Simulation summary

SrPt₂ (space group Fd3̄m), (1 1 1)-oriented surface by DFT (r2SCAN) → vacuum work function 2.67 eV
Sr₃TeO₆ (space group R3̄) by hybrid DFT (HSE06) → calculated E_gap 5.15 eV
CuAu-I ordered In₀.₅Ga₀.₅As (space group P4̄m2), (1 1 2)-oriented surface by DFT (r2SCAN) (remark: on (112), C next to In, H to As) → r2SCAN CH₄* dissociation barrier 1.87 eV, dissociative adsorption barrier of gas-phase CH₄ (r2SCAN) 1.768 eV, energy of dissociatively adsorbed CH₄ with adjacent fragments, using the r²SCAN functional 0.50 eV, r2SCAN TS energy for CH₄ dissociation relative to the gas-phase molecule and clean surface 1.77 eV
Ge₃As₂P (space group C2/m) by DFT (r2SCAN) → calculated direct gap Eg^dir 1.17 eV
LiPbI₃ (space group P2₁/m), (1 0 1)-oriented surface by DFT (r2SCAN) → surface energy per unit area 0.10 J/m²
Ba₂₄Sn₇O₃₆(CO₄) (space group I4̄m2) by hybrid DFT (HSE06) → formation energy from the elements -2.33 eV/atom
Ga2TiO5 (space group Cmcm) by hybrid DFT (HSE06) → calculated E_gap 4.63 eV
Ce₂ZrN₃ (space group Immm) by DFT (r2SCAN) → bulk modulus 160 GPa
BaCd(SeO₃)₂ (space group Pnma) by DFT (r2SCAN) → magnetic moment 0.00 μB per atom
BaCaFeN₂ (space group C2/m), (0 0 1)-oriented surface by DFT (r2SCAN) → VBM depth below vacuum 1.38 eV
Rb₂AgTaS₄ (space group Fddd) by r2SCAN+rVV10 → magnetic moment 0.00 μB per atom
PtSnS (space group P2₁3) by r2SCAN+rVV10 → ρ 9.93 g/cm³, formation energy with respect to competing phases -110 meV/atom, cohesion energy 4.90 eV/atom; vs measured: PtSnS (orthorhombic): density 10.06 g/cm³ (X-ray density)